compound & symmetry & theory & magnetic moment per atom [μB per atom] \\
\hline
LuIn$_3$ & Pm-3m & r2SCAN & 0.00 \\
ZrGa$_2$ & Imma & r2SCAN & 0.00 \\
Rb$_2$SeI$_2$Br$_4$ & I4/m & r²SCAN+rVV10 & 0.00 \\
Ba$_3$SnSe$_3$S & R3m & r2SCAN & 0.00 \\
KHg4 & I4/mmm & PBE & 0.00 \\
PbThI$_6$ & P-31c & r²SCAN+rVV10 & 0.00 \\
NiPdAs$_4$ & P2$_1$/c & r²SCAN+rVV10 & 0.00 \\
Sr$_3$In$_2$Ge & Cmcm & r²SCAN+rVV10 & 0.00 \\
SrHg$_2$ & Imma & r2SCAN & 0.00 \\
KSeCN & R3m & r²SCAN+rVV10 & 0.00 \\
AgH3F4 & C2/m & r²SCAN+D4 & 0.00 \\
NiAs-type BeTe & - & r²SCAN+rVV10 & 0.00 \\